| Formula | Symmetry | System | measured | Theory | Remark | Result |
|---|---|---|---|---|---|---|
| LaAg6Si2 | P4/mmm | - | - | PET-OMAD-S (machine-learned potential) | without LO-TO splitting | top optical phonon 400 cm-1 |
| HfTa₂W₈ | C2/m | -0.75% uniaxial strain along [001] | - | r2SCAN meta-GGA | - | volume 16.5 Å³/atom |
| rock-salt HgO | - | started as rocksalt | HgO (yellow, Pnma): refractive index 2.37 | MS-PBEl | - | reflectance at 589 nm 29.89 %; refractive index at 589 nm 2.812; extinction coefficient at 589 nm 1.230; refractive index at 193 nm 1.166; extinction coefficient at 193 nm 1.363 |
| C₁₃H₁₂N₂O₂ | P1̄ | +0.8% biaxial strain in the (001) plane | - | RS-DDH | - | calculated smallest direct gap 5.456 eV |